Simulation summary

Calculations on MnGaB (space group Pmmn) with DFT (r2SCAN) (remark: the magnetic order is undecided) yield a largest site-resolved magnetic moment of 2.42 μ_B, a saturation magnetisation μ_0M_s of 0.72 T, a Fermi-level spin polarization magnitude of 1 % and an E(lowest non-FM order) − E(FM) of 0.0 meV per magnetic atom.

With DFT (r2SCAN), we obtain for YCuOSe (space group P4/nmm) a net spin moment of 0.00 μB per atom.

With AFQMC on cohesion (with the RPA's size correction), we obtain for copper zinc germanium sulfide (space group P-42m) an auxiliary-field QMC cohesive energy E_coh of 3.67 eV per atom and a ratio of the correlation contribution to the total cohesive energy of 48 %.

With DFT (r2SCAN), we obtain for Fr3OI (space group Pm-3m) a formation enthalpy of -1.28 eV per atom.

With r2SCAN+rVV10, we obtain for LiGeSe (space group C2/c) a net spin moment of 0.00 μB per atom.

Calculations on HgZnSb2 (space group P21/m) with r2SCAN+rVV10 yield a formation enthalpy of 0.07 eV per atom.

With DFT (r2SCAN), we obtain for AlTa3N6 (space group R-3) a formation enthalpy of -1.29 eV per atom.

Calculations on the thorium gold phosphide ThAu2P2 (space group P-3m1) with DFT (r2SCAN) yield a net spin moment of 0.00 μB per atom.

Calculations on Mn2AsTe (space group I4/mmm) with DFT (r2SCAN) yield a largest site-resolved magnetic moment of 4.01 μ_B, a saturation magnetisation μ_0M_s of 0.00 T and an E(lowest non-FM order) − E(FM) of -335.3 meV per magnetic atom.

With r2SCAN+DMFT on the frontier bands at 600 K with U = 5 eV and J = 0.47 eV, we obtain for SrCaV2O6 (space group Pmc21) (u: 5.0, j: 0.47, bands: r2scan, kelvin: 600) a single-axis instantaneous local moment (frontier-band DMFT) of 1 μ_B.

Calculations on the strontium zinc sulfide SrZnS2 (space group C2/c) with DFT (r2SCAN) yield a formation enthalpy of -1.64 eV per atom.

With DFT (r2SCAN), we obtain for the cobalt nickel germanide CoNi2Ge2 (space group Cmcm) a volume per atom of 12.2 Å³/atom.

With DFT (r2SCAN), we obtain for the lithium iron cobalt germanide Li8FeCo7Ge8 (space group P-4m2) a volume per atom of 14.6 Å³/atom.

With DFT (r2SCAN), we obtain for Na2NiCoO4 (space group P2/c) a formation enthalpy of -1.49 eV per atom.

Calculations on the (10-17) surface plane of titanium tungsten carbide Ti2W3C3 (space group R-3m) with DFT (r2SCAN) yield a vacuum work function of 4.01 eV.

Calculations on the (1 1 0) surface plane of B20 PtGa with DFT (r2SCAN) yield an E_surf of 1.31 J/m².

Calculations on the gallium bismuth phosphide Ga5BiP4 (space group P3m1) with r2SCAN+rVV10 yield a net spin moment of 0.00 μB per atom.

Calculations on intermetallic Rh5BeAl4 (space group P4/mmm) with PBEsol+DMFT at 600 K with a fixed double counting, paramagnetic yield an energy gap from paramagnetic DMFT of 0.0 eV, an effective mass enhancement from dynamical mean-field theory of 1.10, a DMFT electronic specific heat coefficient per formula unit of 4.6 mJ/(mol K²), a highest DMFT-calculated instantaneous local moment along the quantization axis of 1.12 μ_B and a largest persistent on-site moment along one axis in the paramagnetic DMFT solution of 0.03 μ_B.

With DFT (r2SCAN), we obtain for intermetallic AcPtBi (space group Pnma) an energy difference (half-Heusler minus reference structure) of -7 meV/atom.

Calculations on the zirconium tungsten nitride Zr2WN4 (space group Pmmn) with DFT (r2SCAN) yield a net spin moment of 0.00 μB per atom.

With r2SCAN+rVV10, we obtain for YMg3AsP2 (space group P6_3/mmc) a formation enthalpy of -0.87 eV per atom.

With hybrid DFT (HSE06), we obtain for Ni2N3O3F7 (space group P1) a theoretical VBM–CBM gap of 2.47 eV.

With r2SCAN+rVV10, we obtain for the lithium magnesium arsenide Li2MgAs2 (space group P4/mbm) a volume per atom of 18.8 Å³/atom.

Calculations on the silver gallium aluminum oxide Ag2GaAlO4 (space group Pnnm) with DFT (r2SCAN) yield a formation enthalpy of -1.80 eV per atom.

Calculations on CaMnBeP2 (space group P4/nmm) with DFT (r2SCAN) yield a theoretical VBM–CBM gap of 0.46 eV.

Calculations on intermetallic NiCdZn (space group Imma) with r2SCAN+rVV10 yield a volume per atom of 14.3 Å³/atom.

Calculations on LiBeSc5V2N8 (space group P2/m) with DFT (r2SCAN) yield a volume per atom of 10.0 Å³/atom.

With DFT (r2SCAN), we obtain for the lithium beryllium antimonide LiBeSb (space group F-43m) a net spin moment of 0.00 μB per atom.

With DFT (r2SCAN), we obtain for MnFe3PtB4 (space group P42mc) a modulus of rigidity of 139 GPa and a modulus of elasticity of 349 GPa.

Calculations on the (1 0 0) surface plane of Hf4Zr3GeO16 (space group I-4m2) with DFT (r2SCAN) yield an E_surf of 1.53 J/m².

Calculations on SrPt2 (space group Fd-3m) with DFT (r2SCAN) yield an incompressibility of 131 GPa.

Calculations on the (01-12) surface plane of intermetallic VCrAl (space group P-3m1) with DFT (r2SCAN) yield an E_surf of 2.14 J/m².